DFT results

compound  symmetry  method  DOS within ~0.4 eV of E$_{F}$ [states/eV per atom]
tetragonal RuNi$_{6}$Zn  P4/mmm  PBEsol  1.396